We ran vdW-DF-cx on 1T-MnTe2 (space group P-3m1) and found that its incompressibility is 41 GPa. Experiment gives MnTe2 (pyrite, Pa-3) a bulk modulus of 32.4 GPa.
When C4Br4S3 (space group #2) is calculated with PET-MAD-S 1.6+D3(BJ) (machine-learned potential), the incompressibility is 10 GPa.
When PbCdTe2 (space group #123) is calculated with optB88-vdW, the incompressibility is 45 GPa.
When Mo2W3Ta3 (space group #71) is calculated with PBEsol, the incompressibility is 268 GPa.
We ran SevenNet-0 (machine-learned potential) on AlInSbAs (space group #156) and found that its incompressibility is 48 GPa.
We ran PBEsol on CuIr5 (space group #123) and found that its incompressibility is 329 GPa.
We ran r²SCAN on Lu4InGaN2 (space group P-6m2) (on the lattice of Y4InGaN2) and found that its incompressibility is 68 GPa.
We ran PBEsol on GaHg2CsTe4 (space group #23) (with the lattice vectors of CsHg2InTe4) and found that its incompressibility is 11 GPa.
We ran PBEsol on Na2ThF6 (space group Immm) and found that its incompressibility is 45 GPa.
When CaI2 (space group #62) is calculated with LDA, the incompressibility is 21 GPa.
We ran PBEsol on Ga6NiSr (space group #123) and found that its incompressibility is 75 GPa.
When PtMoGe (space group #62) is calculated with r²SCAN, the incompressibility is 227 GPa.
We ran r²SCAN on In4GeSb2Te (space group #121) and found that its incompressibility is 43 GPa.
We ran r²SCAN on GaSc2YN4 (space group #8) and found that its incompressibility is 178 GPa.
When Sc3Au2In (space group P4/mmm) is calculated with PET-OMat-S (machine-learned potential), the incompressibility is 85 GPa.
When HfW2S5Te (space group #8) is calculated with PET-MAD-S 1.6+D3(BJ) (machine-learned potential), the incompressibility is 40 GPa.